## zincblende Ge$_{0.5}$Si$_{0.5}$ [F-43m], Ni in an interstitial position (Ni$_{i}$), ordered structure, neutral charge state, defect concentration 1×10²⁰ cm⁻³
PBEsol (partly with r²SCAN force constants) + T-matrix and Boltzmann transport results
remark: the same calculation in r2SCAN missed its lab check; the real, disordered material conducts heat much less well; rough, as an atom is too loosely held to be harmonic
reduction of the lattice thermal conductivity at 300 K: 56 %
added thermal resistivity at 300 K: 12 m K/kW

## bare amorphous InGaZnO4, surface Zn atom (bonded to 3 O, and to N of the adsorbate; 1.6 Å below the adsorbate-free surface's top heavy atom; one of 2 alike) beside intact adsorbed N2H4, coverage 0.86 per nm²
PBEsol ΔSCF on r²SCAN+rVV10 geometries results
remark: its lab check passed, but had no case like this; one small patch, and a learned potential made the glass
core-level Zn 2p3/2 binding-energy shift (relative to the substrate's own line): 0.44 eV

## gas-phase dissociative ionization e⁻ + ZnMe(NC4H8) → ZnMe + NC4H8⁺ (rearranged) + 2 e⁻, ligand: pyrrolidino
r²SCAN-D4//ωB97X-D3(BJ) results
remark: not checked against measurements
thermochemical threshold energy at 0 K: 8.09 eV

## H-terminated Si(001)-(2×1) under −3.0% in-plane strain, reaction Si2H6(g) + H* → SiH3* + SiH4(g) (exchange with a surface group; the molecule's Si atom gives one of its own H atoms to the leaving group, and takes the surface's) at a surface Si atom, in-plane supercell area 2.22 nm²
rev-vdW-DF2//r²SCAN+rVV10 results
remark: not checked against measurements
activation barrier (from the adsorbed state): 1.71 eV
transition-state energy (relative to the separated reactants): 1.41 eV
reverse barrier (from the adsorbed products): 1.87 eV
overall barrier (largest rise from any state to a later one, desorption included): 1.71 eV

## cation-anion co-doped m-ZrO$_2$ (P21/c), Ga on 6.25% of cation sites, F on 3.12% of anion sites, stress-free, Zr$_{30}$Ga$_2$O$_{62}$F$_2$ SQS supercell, one configuration
r2SCAN meta-GGA results
remark: not checked against measurements
mean optical permittivity: 4.74

## cubic C [Fd-3m], substitutional vanadium, ground-state configuration in each charge state
HSE06 hybrid DFT results
change in formation energy at a hydrostatic volume change of -1.5% (charge +1, Fermi level at the valence band top): 420 meV
change in formation energy at a hydrostatic volume change of +1.5% (charge +1, Fermi level at the valence band top): -411 meV
change in formation energy at -2% biaxial strain in the (001) plane in the most favourable orientation (charge +1, Fermi level at the valence band top): 1116 meV
change in formation energy at +2% biaxial strain in the (001) plane in the most favourable orientation (charge +1, Fermi level at the valence band top): -725 meV
change in formation energy at -1% strain under uniaxial stress along [110] in the most favourable orientation (charge +1, Fermi level at the valence band top): 192 meV
change in formation energy at +1% strain under uniaxial stress along [110] in the most favourable orientation (charge +1, Fermi level at the valence band top): -274 meV

## Cu2O(100) with 5.6 bridging OH per nm² (a model of copper's native oxide), reaction O-[C6H11]* + Hf(NMe2)4 → O-Hf(NMe2)3* + [C6H11]NMe2 (Hf(NMe2)4 = tetrakis(dimethylamido)hafnium) at a full inhibitor layer of 3-hexyne (bound by hexyne + H* → C6H11*; 2.8 per nm²), less one molecule per cell,, 1.43 nm² cell, gas at 10 Pa
transition-state theory on r²SCAN+rVV10 results
remark: not checked against measurements; an unconfirmed saddle; other bonds change too; the separated products may be too high; with estimated vibrations
log10 of the net rate per site in s⁻¹, ignoring competing reactions (150 °C): -14.3
log10 of the net rate per site in s⁻¹, ignoring competing reactions (250 °C): -12.8
log10 of the net rate per site in s⁻¹, ignoring competing reactions (350 °C): -11.8

## N(ads) on MoSi$_2$(112) (tetragonal, Si termination, Si precoverage 16.9 nm⁻²), slab cell with a surface area of 1.24 nm²
rev-vdW-DF2 results
remark: the surface itself rearranges; the layer rearranges into a lower form than its reference; the layer has a lower arrangement that the search missed
shortest bond from adsorbate N to surface Si: 1.81 Å

## pristine ruthenium (0001) substrate, surface Ru atom (bonded to 9 Ru, and to F of the adsorbate; level with the adsorbate-free surface's top heavy atom; one of 6 alike) beside reacted F2 (split into 2 × F (on Ru)), surface concentration Γ = 0.99 nm⁻²
PBEsol ΔSCF on r²SCAN+rVV10 geometries results
remark: its lab check passed, but had no case like this; other products may be lower
core-level Ru 3d5/2 binding energy (from the Fermi level, calibrated to one measured line): 279.78 eV
core-level Ru 3d5/2 binding-energy shift (relative to the substrate's own line): -0.22 eV

## cubic NiAl [Pm-3m], free-standing 0.74 nm thick (111) film, conduction along [1-21] at 300 K, 9 layers of atoms, each face ending in aluminum
PBEsol on rescaled r²SCAN geometries results
remark: not checked against measurements
ballistic conductance per width: 9.52 G₀/nm
ballistic conductance per cross-sectional area: 0.992 ×10¹⁵ S/m²
ratio to the bulk's ballistic conductance per area: 0.945
ratio to the bulk's conductivity (at the same constant relaxation time): 0.718

## wurtzite BeO [P6$_3$mc], Li dopant on a Be site (Li$_{Be}$), q = -1
r2SCAN meta-GGA results
on-site force constant of Li (softest direction): 9.4 eV/Å²
on-site force constant of Li (intermediate direction): 10.9 eV/Å²
on-site force constant of Li (stiffest direction): 10.9 eV/Å²

## CH$_2$OH on the Si-terminated C49-TiSi$_2$(021) surface (a < c < b)
optB88-vdW//rev-vdW-DF2 results
remark: the same calculation in rev-vdW-DF2 missed its lab check
formation energy (against CH4(g), H2O(g) and H2(g)): 0.45 eV